DFT results

| Compound | Case | Method | Remark | O 1s BE (vs. E_vac of the adsorbate-free surface, one-point calibration to experiment) [eV] | XPS chemical shift of O 1s from the substrate component [eV] |
|---|---|---|---|---|---|
| amorphous HfO2 with 6.7 OH groups/nm² | surface O atom (bonded to H and Hf, and to Si of the adsorbate; 0.1 Å below the adsorbate-free surface's top heavy atom; one of 2 alike) beside intact adsorbed SiBr4, at a coverage of 0.84/nm² | HSE06 ΔSCF on r2SCAN+rVV10 geometries | its lab check passed, but had no case like this; one small patch, and a learned potential made the glass; at best metastable, as a reacted form is lower | 537.00 | 2.65 |